{"compound": "urea phase IV (CH4N2O)", "method": "rVV10", "remark": "without LO-TO splitting", "highest phonon wavenumber at q = 0 (without LO–TO splitting) [cm-1]": 3478}
{"compound": "TaCo3Si5", "space_group": "I-4m2", "method": "PET-OMat-S (machine-learned potential)", "remark": "without LO-TO splitting", "highest phonon wavenumber at q = 0 (without LO–TO splitting) [cm-1]": 380}
{"compound": "triclinic C7H7N5O2S", "space_group": "P-1, No. 2", "system": "at 1.5 GPa", "method": "rVV10", "remark": "without LO-TO splitting", "highest phonon wavenumber at q = 0 (without LO–TO splitting) [cm-1]": 3457}
{"compound": "tetragonal NbCo2Fe", "space_group": "P4/mmm, No. 123", "method": "rVV10", "remark": "not the ground state; without LO-TO splitting", "highest phonon wavenumber at q = 0 (without LO–TO splitting) [cm-1]": 267}